Computed values

the reaction Ir(CH2CHCHCH2)(Cp)* → Ir(CH2CHCCH2)(Cp)* + H* on Ir(111) | RPBE//rev-vdW-DF2 | transition-state energy referenced to the vapor-phase reactant 0.76 eV
aqueous [Si(C3H4O3)(OH)3]⁻, trigonal bipyramidal, singlet, ligand bound by 1 alcohol O and 1 carboxyl O; ligand, in any protonation state: L-lactate | B3LYP-D4/C-PCM with no outer waters | bond length from Si to the ligand's alcohol O 1.684 Å | Si–O_carboxyl bond distance 1.976 Å | shortest bond distance r(Si–OH) 1.671 Å | longest Si–OH bond length 1.703 Å
a-InGaZnO4 at a low density of 4.75 g/cm³, Ga atom (bonded to 4 O at 1.81 to 1.92 Å), quenched structure 8, no defects | r2SCAN with semicore states (remark: such values missed their lab check; a learned potential made the glass) | ⁷¹Ga quadrupole coupling constant (C_Q) -18.3 MHz
SiO2 on the polar faces of GaN, N atom (bonded to 4 Ga at 1.90 to 2.05 Å; 5.2 Å from the defect's centre; 0.8 Å into the GaN from the interface at the N face (000-1) of GaN) at an N vacancy (charge +1; 5.9 Å into the GaN from the interface at the N face (000-1) of GaN) in a stack | HSE06 ΔSCF (remark: atoms' shifts narrowly missed their lab check; one small model of the interface) | N 1s CLS vs. the same atom with the defect absent 0.33 eV
As on the Si site at the Si-terminated CoSi2(111)/Si-terminated 3C-SiC(111) coincidence interface, solute substitution for Si at a distance of 1.0 Å from the interface plane, one solute per 1.10 nm², 9:13 surface-cell coincidence, 13.9° rotation, strain on SiC 1.5% and 1.5% | r2SCAN meta-GGA (remark: not checked against measurements; an idealized interface, with no sites tried inside the SiC) | bulk-to-segregation-site energy difference for the solute, substitutional in bulk CoSi2 as reference (negative = exothermic segregation) -0.62 eV
clean Si(100)-p(2×2) surface with asymmetric dimers, C atom (in C2H6N; bonded to 3 H and N; one of 2 alike) of reacted SiH3(NMe2) (split into SiH3 (on Si) and C2H6N (on Si)), surface coverage 0.85 nm⁻² | r2SCAN ΔSCF on r2SCAN+rVV10 geometries (remark: its lab check passed, but had no case like this; other products may be lower) | binding energy Eb of the carbon 1s level with respect to the vacuum level of the surface without adsorbates (calibrated to one measured line) 290.56 eV
PF2 adsorbed on RhSi(011) (MnP type, b < a < c setting) with Si termination | rev-vdW-DF2 | smallest bond length between P of the adsorbate and Rh of the surface 2.23 Å | F–P bond length in the adsorbate 1.60 Å
Si(CH3)3* fragmentation step giving Si(CH3)2* + CH3* on an W(110) slab | r2SCAN+rVV10//rev-vdW-DF2 (remark: not checked against measurements) | reaction energy for separately adsorbed reactants and products -0.62 eV
amorphous Al2SiO5, one Ar atom, at one cell's lowest site, centred 2.91 Å from the nearest atom of the undisturbed glass, closest contact Ar to O 3.00 Å | r2SCAN on r2SCAN+rVV10 geometries (remark: not checked against measurements; a learned potential made the glass; bonds of the glass change) | binding energy of the dissolved species in the host (free gas as zero, negative if bound) 0.02 eV
the reaction CH2NH* → CHNH* + H* on Si-terminated IrSi(011) (axes b < a < c) | optB88-vdW//rev-vdW-DF2 (remark: not checked against measurements) | reaction energy for separately adsorbed reactants and products -0.12 eV
Rh (Fm-3m), coherent twin boundary with (111) as the twin plane, 2% biaxial tensile strain in the plane | LDA on r2SCAN geometries (remark: not checked against measurements) | fault energy per unit area 89.6 mJ/m²
decomposition of surface-bound CH3CHC(O)CHCCHC to surface-bound CH2CHC(O)CHCCHC and hydrogen adatom on Ru(0001) | RPBE//rev-vdW-DF2 | activation energy (Ea) relative to the adsorbed reactant state 0.44 eV
Mo (110), bare, reaction MoO2Cl2 → MoO2Cl2* (between the inhibitors) at a full inhibitor layer of hexafluoroacetylacetone (enol) (bound by Hhfac → C5HO2F6* + ½ H2; 2.6 per nm²), slab cell with a surface area of 1.54 nm² | rev-vdW-DF2//r2SCAN+rVV10 (remark: not checked against measurements; the inhibitors move aside, over an unknown barrier) | ΔE_rxn (separated reactants → adsorbed products) -1.81 eV
otherwise H-covered Si(001)-2×1, reaction Cl* + H* → HCl(g) (recombinative desorption) at the two atoms of one dimer (Si-Cl and C-H), 2.36 nm² cell | ωB97M-V//r2SCAN+rVV10 with a CCSD(T) cluster correction (remark: not checked against measurements) | reaction energy to the separated products 3.16 eV | energy change of reaction up to the adsorbed products 2.88 eV | desorption energy of the volatile product 0.28 eV
tetragonal (P42/nmc) HfO2 co-doped with La on 6.25% and Si on 3.12% of the cation sites, with compensating vacancies on 1.56% of the O sites, no applied stress, one SQS realization with cell contents Hf29La2SiO63 | DFT-LDA (remark: not checked against measurements; the tetragonal cell is distorted, and is tetragonal only on average) | smallest pseudocubic lattice constant 5.050 Å | intermediate edge length of the pseudocubic cell 5.071 Å | maximum pseudocubic lattice parameter 5.093 Å
gaseous Sb(NMe2), name: (dimethylamido)antimony | r2SCAN-D4//ωB97X-D3(BJ) (remark: not checked against measurements) | vertical detachment energy (VDE) of the anion 1.01 eV
12.5 cat.% Ce-doped tetragonal HfO2 (P42/nmc), dopants filling adjacent cation planes in turn normal to the polar-phase c axis, Hf28Ce4O64 supercell, zero stress | r2SCAN+rVV10 (remark: the tetragonal cell is distorted, and is tetragonal only on average) | Bader charge of Ce (average) 2.41 e | Bader charge of Hf (average) 2.73 e | Bader charge of O (average) -1.35 e
the gas-phase reaction ZnMe(SiMe3) → ZnMe + SiMe3 | a collision-limit estimate on PBE0-D3(BJ) (remark: not checked against measurements) | upper-bound log10 k(p→∞) at 200 °C, with k in s⁻¹ -11.5 | upper-bound log10 k(p→∞) at 300 °C, with k in s⁻¹ -6.3 | upper-bound log10 k(p→∞) at 400 °C, with k in s⁻¹ -2.7
gaseous TiCp⁻, triplet, anion of: (cyclopentadienyl)titanium | B2GP-PLYP-D3(BJ)//ωB97X-D3(BJ) (remark: a ground state's spin is unsure) | ΔE_elec (quintet − triplet) 0.31 eV
amorphous 1:3:6 indium-gallium-zinc oxide, Zn atom (bonded to 4 O; 3.52 Å from the defect) at an O vacancy (charge 0; the missing O was bonded to 2 Ga and 2 Zn; nearest metals Ga at 1.4 Å, Ga at 1.6 Å, Zn at 2.1 Å, Zn at 2.5 Å and Zn at 3.3 Å) | HSE06 on r2SCAN geometries (remark: such values missed their lab check; a learned potential made the glass) | C_Q(⁶⁷Zn) 22.3 MHz
gas-phase EI fragmentation pathway InFCl + e⁻ → InF + Cl⁺ + 2e⁻ | B2GP-PLYP-D3(BJ)//ωB97X-D3(BJ) (remark: not checked against measurements) | thermochemical reaction threshold ΔE(0 K) 14.52 eV
Ni (Fm-3m), Cd on Ni's site | RPBE (remark: this method missed its lab check) | diagonal component of the isotropic elastic dipole tensor, P11 = P22 = P33 (positive for lattice expansion) 9.9 eV
vacancy-compensated Hf-doped AlN in the layered hexagonal phase, kept flat, with 12.5% Hf and 4.17% vacancies per cation site, no applied stress, one SQS realization with cell contents Al40Hf6N48 | HSE06 on r2SCAN+rVV10 geometries (remark: not checked against measurements) | relative energy with respect to the wurtzite phase 135.2 meV per formula unit
gas-phase dissociative ionization e⁻ + BMe3(AsH3) → BMe2(AsH3) + CH3⁺ + 2 e⁻ | CCSD(T)//ωB97X-D3(BJ) (remark: not checked against measurements) | thermochemical reaction threshold ΔE(0 K) 13.79 eV